DFT results

At the DFT (r2SCAN) level, a contact between two silicon-terminated (111) faces of fluorite-phase CoSi2 with 8.2 fluorine atoms per square nanometer in between (bottom-to-top order, close-packed directions parallel, both leads aligned) (remark: an idealized interface; a lower structure may exist) shows a mean net Bader charge on interlayer F of -0.94 e, a nearest-neighbour F–Si spacing (minimum) of 1.64 angstrom and a nearest-neighbour F–Co spacing (minimum) of 2.83 angstrom.